Calculated properties

reaction Ir(acac)3* → Ir(CH3C(O)CC(CH3)O)(acac)2* + H* on Ir(111) precovered with 1.9 acac per nm², 1.61 nm² cell, acac: acetylacetonate / harmonic transition-state theory on r²SCAN+rVV10//rev-vdW-DF2 (remark: the same calculation in rev-vdW-DF2 missed its lab check on clean surfaces' barriers; the barrier may be too high, as the path starts above the reactants' lowest state; may be too fast, as any rise to the separated fragments isn't counted) / log10 of the forward rate constant in s⁻¹ (200 °C): 7.8 / log10 of the forward rate constant in s⁻¹ (300 °C): 8.1 / log10 of the forward rate constant in s⁻¹ (400 °C): 8.4
MoO2Br2* + B* -> MoO2Br* + BBr* on Mo (110) / harmonic transition-state theory on optB88-vdW//rev-vdW-DF2 (remark: the same calculation in rev-vdW-DF2 missed its lab check on barriers) / log10 of the forward rate constant in s⁻¹ (200 °C, per site at unit coverages): 1.8 / log10 of the forward rate constant in s⁻¹ (300 °C, per site at unit coverages): 3.7 / log10 of the forward rate constant in s⁻¹ (400 °C, per site at unit coverages): 5.1 / log10 of the backward rate constant in s⁻¹ (300 °C, per site at unit coverages): 8.7
elementary step CHCHCH* → C2H2* + CH* on TiN(100) with mixed N/Ti termination / harmonic transition-state theory on optB88-vdW//rev-vdW-DF2 (remark: the same calculation in rev-vdW-DF2 missed its lab check on barriers) / log10 of the forward rate constant in s⁻¹ (200 °C): -8.7 / log10 of the forward rate constant in s⁻¹ (300 °C): -5.1 / log10 of the forward rate constant in s⁻¹ (400 °C): -2.6 / log10 of the backward rate constant in s⁻¹ (300 °C, per site at unit coverages): 9.6
Al(C2H5)2Cl* → Al(C2H5)2* + Cl* on the Al-terminated Al3Ti(110) surface / harmonic transition-state theory on optB88-vdW//rev-vdW-DF2 (remark: the same calculation in rev-vdW-DF2 missed its lab check on barriers; only an estimate, as no saddle converged) / log10 of the forward rate constant in s⁻¹ (200 °C): 11.9 / log10 of the forward rate constant in s⁻¹ (300 °C): 12.0 / log10 of the forward rate constant in s⁻¹ (400 °C): 12.1 / log10 of the backward rate constant in s⁻¹ (300 °C, per site at unit coverages): 11.9 / log10 of the reaction probability per collision from the gas (300 °C): 0.0
reaction Ru(CH2CHCHCH2)(PhEt)* → Ru(CH2CHCHCH2)* + PhEt* on Ru(0001) precovered with 7.5 H per nm², 1.59 nm² cell, PhEt: ethylbenzene / harmonic transition-state theory on RPBE//rev-vdW-DF2 (remark: the barrier may be far too high, as the path may not begin at the reactant's lowest pose; may be too fast, as any rise to the separated fragments isn't counted) / log10 of the forward rate constant in s⁻¹ (200 °C): 6.7 / log10 of the forward rate constant in s⁻¹ (300 °C): 7.7 / log10 of the forward rate constant in s⁻¹ (400 °C): 8.5 / log10 of the reaction probability per collision from the gas (300 °C, if the layer doesn't block it): -8.2
reaction Ni(CH3NC(CH3)NCH2)* → Ni* + CH3NC(CH3)NCH2* on Al/Ni-terminated NiAl(110) / harmonic transition-state theory on optB88-vdW//rev-vdW-DF2 (remark: the same calculation in rev-vdW-DF2 missed its lab check on barriers) / log10 of the forward rate constant in s⁻¹ (200 °C): 7.2 / log10 of the forward rate constant in s⁻¹ (300 °C): 8.2 / log10 of the forward rate constant in s⁻¹ (400 °C): 8.9 / log10 of the backward rate constant in s⁻¹ (300 °C, per site at unit coverages): 9.0
CCHCHCCHCHC* + O* -> CCHCHCCHCC* + OH* on Rh (211) / harmonic transition-state theory on optB88-vdW//rev-vdW-DF2 (remark: the same calculation in rev-vdW-DF2 missed its lab check on barriers) / log10 of the forward rate constant in s⁻¹ (200 °C, per site at unit coverages): -1.1 / log10 of the forward rate constant in s⁻¹ (300 °C, per site at unit coverages): 1.4 / log10 of the forward rate constant in s⁻¹ (400 °C, per site at unit coverages): 3.2 / log10 of the backward rate constant in s⁻¹ (300 °C, per site at unit coverages): 6.2
reaction Cu(cyclo[CCHCHCHCH])* → Cu* + cyclo[CCHCHCHCH]* on Al-terminated θ-CuAl2(001) / harmonic transition-state theory on RPBE//rev-vdW-DF2 (remark: the saddle has no imaginary mode on a rigid slab; the surface itself rearranges) / log10 of the forward rate constant in s⁻¹ (200 °C): 10.8 / log10 of the forward rate constant in s⁻¹ (300 °C): 11.1 / log10 of the forward rate constant in s⁻¹ (400 °C): 11.3
reaction AlH(EtCp)* → AlH* + (EtCp)* on Al-terminated RuAl(100) / harmonic transition-state theory on RPBE//rev-vdW-DF2 (remark: DFT didn't follow the whole path) / log10 of the forward rate constant in s⁻¹ (200 °C): 7.2 / log10 of the forward rate constant in s⁻¹ (300 °C): 8.1 / log10 of the forward rate constant in s⁻¹ (400 °C): 8.8 / log10 of the backward rate constant in s⁻¹ (300 °C, per site at unit coverages): 6.9
the reaction CH2NH* → CH2N* + H* on Si-terminated tetragonal MoSi2(112) / harmonic transition-state theory on optB88-vdW//rev-vdW-DF2 (remark: the same calculation in rev-vdW-DF2 missed its lab check on barriers) / log10 of the forward rate constant in s⁻¹ (200 °C): 1.3 / log10 of the forward rate constant in s⁻¹ (300 °C): 3.3 / log10 of the forward rate constant in s⁻¹ (400 °C): 4.7 / log10 of the backward rate constant in s⁻¹ (300 °C, per site at unit coverages): 0.8 / log10 of the reaction probability per collision from the gas (300 °C): -0.1
C2H4(ads) → 2 CH2(ads) on Mo5Si3(110) with Si termination / harmonic transition-state theory on rev-vdW-DF2 (remark: this method missed its lab check on barriers) / log10 of the forward rate constant in s⁻¹ (200 °C): -1.8 / log10 of the forward rate constant in s⁻¹ (300 °C): 0.8 / log10 of the forward rate constant in s⁻¹ (400 °C): 2.6 / log10 of the backward rate constant in s⁻¹ (300 °C, per site at unit coverages): 3.3 / log10 of the reaction probability per collision from the gas (300 °C): -3.8
SiIN(CH3)2* → SiN(CH3)2* + I* on C49 TiSi2(021) (Si-terminated, a < c < b setting) / harmonic transition-state theory on r²SCAN+rVV10//rev-vdW-DF2 (remark: the same calculation in rev-vdW-DF2 missed its lab check on barriers) / log10 of the forward rate constant in s⁻¹ (200 °C): 11.0 / log10 of the forward rate constant in s⁻¹ (300 °C): 11.6 / log10 of the forward rate constant in s⁻¹ (400 °C): 12.0 / log10 of the backward rate constant in s⁻¹ (300 °C, per site at unit coverages): 3.8
the reaction Al(CH3CH(CH2)CH3)3Cl* + RhCl2* → Al(CH3CH(CH2)CH3)2Cl* + Rh(CH3CH(CH2)CH3)Cl2* on Al/Rh-terminated RhAl(110) / harmonic transition-state theory on optB88-vdW//rev-vdW-DF2 (remark: the same calculation in rev-vdW-DF2 missed its lab check on barriers; a much lower path may exist; further bonds break past the saddle) / log10 of the forward rate constant in s⁻¹ (200 °C, per site at unit coverages): 0.8 / log10 of the forward rate constant in s⁻¹ (300 °C, per site at unit coverages): 3.0 / log10 of the forward rate constant in s⁻¹ (400 °C, per site at unit coverages): 4.5
CHCCHO* dissociation to CHCCO* + H* at the (111) surface of copper / harmonic transition-state theory on rev-vdW-DF2 (remark: this method missed its lab check on barriers) / log10 of the forward rate constant in s⁻¹ (200 °C): 2.6 / log10 of the forward rate constant in s⁻¹ (300 °C): 4.6 / log10 of the forward rate constant in s⁻¹ (400 °C): 5.9 / log10 of the backward rate constant in s⁻¹ (300 °C, per site at unit coverages): 6.3 / log10 of the reaction probability per collision from the gas (300 °C): 0.0
AlH(CH3)Cl* → AlHCl* + CH3* on Al-terminated γ-TiAl(110) / harmonic transition-state theory on rev-vdW-DF2 (remark: this method missed its lab check on barriers) / log10 of the forward rate constant in s⁻¹ (200 °C): 7.6 / log10 of the forward rate constant in s⁻¹ (300 °C): 8.4 / log10 of the forward rate constant in s⁻¹ (400 °C): 9.1 / log10 of the backward rate constant in s⁻¹ (300 °C, per site at unit coverages): 11.2 / log10 of the reaction probability per collision from the gas (300 °C): 0.0
SiCl2F2* dissociation to SiClF2* + Cl* on the NiSi(111) surface exposing both Ni and Si / harmonic transition-state theory on rev-vdW-DF2 (remark: this method missed its lab check on barriers) / log10 of the forward rate constant in s⁻¹ (200 °C): 5.9 / log10 of the forward rate constant in s⁻¹ (300 °C): 7.0 / log10 of the forward rate constant in s⁻¹ (400 °C): 7.8 / log10 of the backward rate constant in s⁻¹ (300 °C, per site at unit coverages): -4.8 / log10 of the reaction probability per collision from the gas (300 °C): -6.5
the reaction Ta(CH3)2* → Ta(CH3)* + CH3* on Si-terminated TaSi2(10-12) / harmonic transition-state theory on r²SCAN+rVV10//rev-vdW-DF2 (remark: the same calculation in rev-vdW-DF2 missed its lab check on barriers) / log10 of the forward rate constant in s⁻¹ (200 °C): 9.6 / log10 of the forward rate constant in s⁻¹ (300 °C): 10.1 / log10 of the forward rate constant in s⁻¹ (400 °C): 10.5 / log10 of the backward rate constant in s⁻¹ (300 °C, per site at unit coverages): 4.8
the reaction TaCl5* + AlH3* → AlH3Cl* + TaCl4* on Al-terminated Al3Ta(110) / harmonic transition-state theory on optB88-vdW//rev-vdW-DF2 (remark: the same calculation in rev-vdW-DF2 missed its lab check on barriers) / log10 of the forward rate constant in s⁻¹ (200 °C, per site at unit coverages): 6.6 / log10 of the forward rate constant in s⁻¹ (300 °C, per site at unit coverages): 7.7 / log10 of the forward rate constant in s⁻¹ (400 °C, per site at unit coverages): 8.4
WO2Br2* dissociation to WOBr2* + O* at the (110) surface of tungsten / harmonic transition-state theory on rev-vdW-DF2 (remark: this method missed its lab check on barriers; a bond is so stretched that an adsorbate may be little more than its pieces; the barrier may be far too high, as the path may not begin at the reactant's lowest pose; no saddle, as the path falls straight to the products; further bonds break past the saddle) / log10 of the forward rate constant in s⁻¹ (200 °C): 7.1 / log10 of the forward rate constant in s⁻¹ (300 °C): 8.0 / log10 of the forward rate constant in s⁻¹ (400 °C): 8.7